CaGe₃Mg₄ (space group P4/mmm) was studied in HSE03, where its DOS within ~0.4 eV of EF equals 0.153 states/eV per atom.
Ir3Cu (space group C2/m) was studied in DFT-LDA, where its DOS within ~0.4 eV of EF equals 0.932 states/eV per atom.
Within DFT (PBEsol), a Pd_Co center in Co₂GeZn (space group P4/mmm) (1 of 16 replaced) (remark: doubtful: the cells may be in different spin or electronic states, so their differences needn't come from the stated change) is found to have a DOS within ~0.4 eV of EF of 0.631 states/eV per atom.
Within DFT (PBEsol), a V_O⁰ center in Cu₃Fe₄LaO₁₂ (space group Im3̄) (40-atom supercell) is found to have a DOS within ~0.4 eV of EF of 0.597 states/eV per atom, a spin polarization P close to the Fermi level of -23.63 %, a total spin magnetic moment of the cell of 20.11 Bohr magnetons and a maximum local spin moment of 2.468 Bohr magnetons.
Within rMS-RPBEl, Ga₄InLa₂Pt₃ (space group C222) is found to have a DOS within ~0.4 eV of EF of 0.547 states/eV per atom.
GaMgPt₂ (space group P6₃/mmc) was studied in DFT (PBEsol), where its DOS within ~0.4 eV of EF equals 0.395 states/eV per atom.
A V_Ga⁰ center in GaLaMgPd₂ (space group I4̄m2) (25-atom supercell) was studied in SCAN+rVV10, where its DOS within ~0.4 eV of EF equals 0.518 states/eV per atom.
C₄Mo₂SiZr (space group P3m1) was studied in r2SCAN meta-GGA, where its DOS within ~0.4 eV of EF equals 0.353 states/eV per atom.
Within HSE06 hybrid DFT, C₄OZr₈ (space group P4̄m2) is found to have a DOS within ~0.4 eV of EF of 0.370 states/eV per atom.
Within HSE06 hybrid DFT, Pd₂RuSc₄Zn (space group C2/m) is found to have a DOS within ~0.4 eV of EF of 0.435 states/eV per atom.
Within r2SCAN meta-GGA, a Ru_In⁰ center in In₂Ru (space group P4/mmm) (24-atom supercell) is found to have a DOS within ~0.4 eV of EF of 0.588 states/eV per atom.
Within DFT (PBEsol), a V_Te⁰ center in michenerite (BiPdTe) (24-atom supercell) is found to have a DOS within ~0.4 eV of EF of 0.449 states/eV per atom.
Within r2SCAN meta-GGA, a V_B⁰ center in B₂Cr₅Ge (space group I4/mcm) (32-atom supercell) is found to have a DOS within ~0.4 eV of EF of 0.936 states/eV per atom.
Ag₇Al₃ (space group P1) was studied in r2SCAN meta-GGA, where its DOS within ~0.4 eV of EF equals 0.249 states/eV per atom.
Within r2SCAN-L, Y5BSe4 (space group I4/m) is found to have a DOS within ~0.4 eV of EF of 0.350 states/eV per atom.
Within r2SCAN meta-GGA, a Zr_Y center (16-fold site) in Al₇Y₃Zn₂ (space group C2/m) (1 of 9 replaced) is found to have a DOS within ~0.4 eV of EF of 0.358 states/eV per atom.
A neutral C interstitial in PtAgCuAl9 (space group P4mm) (48-atom cell) was studied in r2SCAN meta-GGA, where its DOS within ~0.4 eV of EF equals 0.293 states/eV per atom.
La2ZrPd9 (space group P4/mmm) was studied in OFR2, where its DOS within ~0.4 eV of EF equals 0.234 states/eV per atom.
Within HSE06 hybrid DFT, Ga substituting for Ge (site 1 of 2) in SrLaRu2Ge2 (space group P4mm) (1 in 8) is found to have a DOS within ~0.4 eV of EF of 0.492 states/eV per atom.
Ba₂CoGa₄Ni (space group P1̄) was studied in DFT (PBEsol), where its DOS within ~0.4 eV of EF equals 0.673 states/eV per atom and its ΔH_mix relative to BaNiGa₂ (Cmcm) and BaCoGa₂ (Cmcm) equals -0.616 meV per atom.
CaLaZn (space group I4mm) was studied in HISS, where its DOS within ~0.4 eV of EF equals 0.796 states/eV per atom.
Na substituting for Ca (4-fold site) in Ca5Ga3 (space group Fmmm) (1 in 20) was studied in r2SCAN meta-GGA, where its DOS within ~0.4 eV of EF equals 0.727 states/eV per atom.
MgP₂Pd₅Sr (space group P4/mmm) was studied in DFT (PBEsol), where its DOS within ~0.4 eV of EF equals 0.341 states/eV per atom.
Within r2SCAN meta-GGA, a P_C center (site 4 of 5) in C₅Ti₃VW (space group R3m) (1 of 20 replaced) is found to have a DOS within ~0.4 eV of EF of 0.281 states/eV per atom.